First-principles data

Q: What does ωB97M-V//ωB97X-D3(BJ) give for gaseous S(OEt) (name: ethoxosulfur) (remark: not checked against measurements)?
A: The adiabatic electron affinity is 1.66 eV.

Task: estimate the PBE0-D3(BJ)//ωB97X-D3(BJ) result for gaseous Zn(NMe2)2 (name: bis(dimethylamido)zinc) (remark: not checked against measurements; the ion is at best metastable).
Answer: adiabatic electron affinity 0.05 eV and anion vertical detachment energy 1.08 eV

Task: estimate the r²SCAN-D4//ωB97X-D3(BJ) result for gaseous ZnEt(NMe2) (name: (dimethylamido)(ethyl)zinc) (remark: not checked against measurements; the ion is at best metastable).
Answer: adiabatic electron affinity -0.15 eV and anion vertical detachment energy 0.76 eV

Task: estimate the PBE0-D3(BJ)//ωB97X-D3(BJ) result for gaseous SeF3 (name: selenium trifluoride) (remark: this method's mean absolute error is over its lab check's limit).
Answer: adiabatic electron affinity 3.05 eV

Task: estimate the B2GP-PLYP-D3(BJ)//ωB97X-D3(BJ) result for gaseous WO2 (name: tungsten dioxide) (remark: not checked against measurements; spin-contaminated).
Answer: adiabatic electron affinity 1.96 eV and anion vertical detachment energy 2.13 eV

Task: estimate the CCSD(T)//ωB97X-D3(BJ) result for gaseous TeHCl (name: chlorohydridotellurium).
Answer: adiabatic electron affinity 1.64 eV

Task: estimate the ωB97M-V//ωB97X-D3(BJ) result for gaseous CH2CHCFCF (remark: not checked against measurements).
Answer: adiabatic electron affinity 2.39 eV

Task: estimate the r²SCAN-D4//ωB97X-D3(BJ) result for gaseous TiFCl (name: chlorofluorotitanium) (remark: not checked against measurements; a ground state's spin is unsure).
Answer: adiabatic electron affinity 1.01 eV and anion vertical detachment energy 1.12 eV